{"formula": "Mn5Al", "sg": "Cmmm, No. 65", "case": "neutral manganese-site vacancy (VMn) (site 1 of 3), 36-atom cell", "xc": "DFT (PBEsol)", "avg. 1NN radial relaxation around the defect (+ outward, − inward) [Å]": -0.014, "largest atomic shift in the host crystal [Å]": 0.044}
{"formula": "Au3InGaSb", "sg": "P2_1/m, No. 11", "case": "(1 0 0)-oriented surface, 7.7 Å film", "xc": "hybrid DFT (HSE06)", "remark": "doubtful", "density of electronic states g(E) within roughly 0.2 eV on either side of the Fermi level [states/eV per atom]": 0.271}
{"formula": "A15 Mo3Al", "case": "lithium substituting for molybdenum (LiMo), 1 in 24", "xc": "r2SCAN+rVV10", "substitutional energy [eV]": 2.22}
{"formula": "SnNi2Se3", "sg": "P-3m1, No. 164", "xc": "DFT (r2SCAN)", "density of electronic states g(E) within roughly 0.4 eV on either side of the Fermi level [states/eV per atom]": 0.530}
{"formula": "Ba3Sc2Bi4", "sg": "C2/m, No. 12", "xc": "DFT (PBEsol)", "average volume per atom [Å³/atom]": 37.4}
{"formula": "lanthanum aluminum germanide", "sg": "P6_3/mmc, No. 194", "case": "indium substituting for aluminum (InAl), 1 in 12", "xc": "hybrid DFT (HSE06)", "density of electronic states g(E) within roughly 0.4 eV on either side of the Fermi level [states/eV per atom]": 0.296}
{"formula": "TaNb2Se6H3", "sg": "Cm, No. 8", "xc": "optB88-vdW", "enthalpy of formation [eV atom⁻¹]": -0.79}
{"formula": "Sc5SiSe4", "sg": "I4/m, No. 87", "xc": "DFT (LDA)", "enthalpy of formation [eV atom⁻¹]": -1.64}
{"formula": "Y3Pt2AgIn3", "sg": "P-62m", "case": "(10-10) surface, 13.3 Å film", "xc": "DFT (r2SCAN)", "average nearest-neighbor distance [Å]": 2.855, "film thickness (nucleus to nucleus) [Å]": 11.79, "shortest interatomic contact [Å]": 2.813}
{"formula": "CsPbBiCl6", "sg": "P312, No. 149", "case": "(11-20)-oriented surface, 14.6 Å film", "xc": "hybrid DFT (HSE06)", "computed band gap [eV]": 4.55}
{"formula": "Ag6SnSb", "sg": "P4/mmm, No. 123", "xc": "DFT (PBEsol)", "density of electronic states g(E) within roughly 0.4 eV on either side of the Fermi level [states/eV per atom]": 0.281}
{"formula": "Ta3W3B4", "sg": "Cm", "case": "Cl substituting for B (site 1 of 3), 1 in 12", "xc": "vdW-DF3-opt2", "density of electronic states g(E) within roughly 0.4 eV on either side of the Fermi level [states/eV per atom]": 0.395}
{"formula": "Sc2CuAl", "sg": "P4/mmm", "case": "neutral Sc vacancy, 32-atom cell, from the pure elements", "xc": "hybrid DFT (HSE06)", "remark": "doubtful: it includes the strain energy of another functional's geometry", "E_f [eV]": 1.85}
{"formula": "FeCo4Sb4", "sg": "I4/m, No. 87", "xc": "SevenNet-l3i5 (machine-learned potential)", "remark": "doubtful: the cell and its end members may not have kept one structure", "enthalpy of mixing ΔH_mix from the I4/m end members Fe5Sb4 and Co5Sb4 [meV/atom]": -24.23}
{"formula": "Co6ZnCd2Si3", "sg": "Cmmm, No. 65", "xc": "DFT (r2SCAN)", "mean Cd–neighbor distance (14 nearest neighbors) [Å]": 2.793}
{"formula": "TaNiSi", "sg": "R-3m, No. 166", "case": "(11-20)-oriented surface, 5.8 Å film", "xc": "DFT (PBEsol)", "E_surf [J m-2]": 2.31}